Calculated properties

* tetragonal Ni12PtGe3 in P4/mmm: DFT-r2SCAN net magnetization 0.3 μ_B/atom
* monoclinic AgInCl5 in C2/c: r2SCAN+rVV10 net magnetization 0.0 μ_B/atom
* Rb3WF8 in Cmc21: r2SCAN+U net magnetization 0.1 μ_B/atom
* cubic VAl28 in I-43m: DFT-r2SCAN net magnetization 0.0 μ_B/atom
* tetragonal Sr2MnTeO6 in I4/m: r2SCAN+U net magnetization 0.0 μ_B/atom
* tetragonal Gd2O2ICl in P4mm: r2SCAN+rVV10 net magnetization 0.0 μ_B/atom
* orthorhombic FeCrO2F2 in Pmm2: r2SCAN+U+rVV10 net magnetization 0.0 μ_B/atom
* monoclinic AgCu4F8 in C2/m: r2SCAN+U net magnetization 0.2 μ_B/atom
* layered LiFe(SO4)(OH): r2SCAN+U net magnetization 0.0 μ_B/atom
* monoclinic Sc2Rh3O8 in C2/m: DFT-r2SCAN net magnetization 0.1 μ_B/atom
* tetragonal CoRh3Al4 in P4/mmm: DFT-r2SCAN net magnetization 0.1 μ_B/atom
* tetragonal CoCuZnGa in P4mm: DFT-r2SCAN net magnetization 0.0 μ_B/atom